Zr5GaSn2 (space group C2/c, No. 15), v(Zr)^× (15-fold site), 32-site supercell, all Δμ = 0 relative to the elemental phases / DFT-PBEsol / E_f: 2.88 eV
Ga8Te2Se3S3 (space group P1, No. 1), v(Ga)^× (site 5 of 8), 32-site supercell, all Δμ = 0 relative to the elemental phases / rev-vdW-DF2 / E_f: 2.14 eV
MgRu2Ge2 (space group P4/mbm, No. 127), Mg(Ge)^×, 30-site supercell, all Δμ = 0 relative to the elemental phases / DFT-r2SCAN / E_f: -0.14 eV
AgVF6 (space group C2/m, No. 12), Va(Ag)^×, 32-site supercell, all Δμ = 0 relative to the elemental phases / DFT-r2SCAN (remark: doubtful: it includes the strain energy of another functional's geometry) / E_f: 2.03 eV
Rb2Cd5As4 (space group Cmcm), neutral Cd vacancy (site 2 of 3), 44-atom cell, from the pure elements / DFT (LDA) (remark: doubtful: it includes the strain energy of another functional's geometry) / E_f: 1.32 eV
Cu2PtC6N8H6 (space group P-3m1, No. 164), v(Cu)^×, 69-site supercell, all Δμ = 0 relative to the elemental phases / vdW-DF-C09 (remark: doubtful: it includes the strain energy of another functional's geometry) / E_f: 2.52 eV
Ca2Ir4ZnGa3 (space group P-4m2), neutral Zn-on-Ca antisite, 30-atom cell, from the pure elements / PET-OMat-S (machine-learned potential) / E_f: 2.62 eV
MoIr2Co (space group Amm2), neutral Ir vacancy (site 2 of 3), 32-atom cell, from the pure elements / DFT-HSE06 (remark: doubtful: it includes the strain energy of another functional's geometry) / E_f: 3.18 eV
Mg6Bi2N (space group Fm-3m), neutral Mg vacancy, 36-atom cell, from the pure elements / PET-OMAD-S (machine-learned potential) / E_f: 0.18 eV
La2Pt4Ga3Si (space group P-4m2, No. 115), La(Ga)^× (4-fold site), 30-site supercell, all Δμ = 0 relative to the elemental phases / DFT-PBEsol / E_f: 1.70 eV
Mg4Ag3 (space group R-3, No. 148), v(Ag)^×, silver-rich, 28 atoms/cell / OFR2 (remark: doubtful: it includes the strain energy of another functional's geometry) / E_f: 0.78 eV
Ag5SnSe6 (space group C2/m, No. 12), v(Ag)^× (site 1 of 3), 36-site supercell, all Δμ = 0 relative to the elemental phases / DFT-HSE06 (remark: doubtful: it includes the strain energy of another functional's geometry) / E_f: 0.60 eV
Hf2NbC3 (space group I4/mmm, No. 139), Nb(Hf)^×, 30-site supercell, all Δμ = 0 relative to the elemental phases / DFT-HSE06 (remark: doubtful: it includes the strain energy of another functional's geometry) / E_f: 0.88 eV
Zr4CO (space group Pnc2, No. 30), v(Zr)^× (next to 2 C and 1 O), 24-site supercell, all Δμ = 0 relative to the elemental phases / SevenNet-l3i5 (machine-learned potential) / E_f: 2.25 eV
In4Ga2Te3Se3 (space group P3m1, No. 156), v(Se)^× (site 3 of 3), 36-site supercell, all Δμ = 0 relative to the elemental phases / rVV10 / E_f: 2.34 eV
Rh7Al (space group Fm-3m), neutral Rh vacancy (next to 12 Rh), 32-atom cell, Al-rich / DFT-HSE06 (remark: doubtful: it includes the strain energy of another functional's geometry) / E_f: 2.23 eV
SrCa2Ir (space group Cmcm, No. 63), Sr(Ca)^×, 24-site supercell, all Δμ = 0 relative to the elemental phases / SOGGA11 (remark: doubtful: it includes the strain energy of another functional's geometry) / E_f: 0.51 eV
LiAcSbH (space group P3m1), neutral Ac vacancy, 32-atom cell, from the pure elements / DFT (LDA) (remark: doubtful: it includes the strain energy of another functional's geometry) / E_f: 6.80 eV
ordered PtS1.25Te0.75 (space group Pm, No. 6), v(Pt)^× (site 1 of 4), 24-site supercell, all Δμ = 0 relative to the elemental phases / PET-OMat-S (machine-learned potential) (remark: doubtful: it includes the strain energy of another functional's geometry) / E_f: 2.49 eV
Zr2PtPdAl2 (space group P-6m2, No. 187), Al(Zr)^×, 36-site supercell, all Δμ = 0 relative to the elemental phases / DFT (LDA) (remark: doubtful: it includes the strain energy of another functional's geometry) / E_f: 0.90 eV
Ga2NAs (space group Cm), neutral Ga vacancy (next to 1 N), 32-atom cell, from the pure elements / DFT-PBEsol / E_f: 1.17 eV
La2Pt4ZnGa3 (space group P-4m2, No. 115), v(Ga)^× (5-fold site), 30-site supercell, all Δμ = 0 relative to the elemental phases / DFT-PBEsol / E_f: 2.14 eV
Ru2IrCuAl4 (space group P4/mmm, No. 123), Cu(Ru)^× (site 2 of 2), 32-site supercell, all Δμ = 0 relative to the elemental phases / DFT-PBEsol / E_f: 1.37 eV
Ti5AuIn4 (space group P4/mmm), neutral In vacancy (site 1 of 2), 40-atom cell, from the pure elements / DFT-r2SCAN / E_f: 2.65 eV